Simulation summary

Q: What does Boltzmann equation in PET-MAD, on a structure that the potential relaxed and DFT didn't give for K$_{4}$AgGaS$_{4}$ (I222) (temperature: 200)?
A: The off-diagonal share of the lattice thermal conductivity at 200 K in an MLIP-based BTE calculation is 26 %, the four-phonon scattering rate normalized to the total rate for heat-carrying phonons at 200 K (BTE with MLP force constants) is 12 % and the phonon mean free path at which the normalized cumulative κ$_{L}$ reaches 0.5 (BTE with an MLFF, T = 200 K) is 11.8 nm.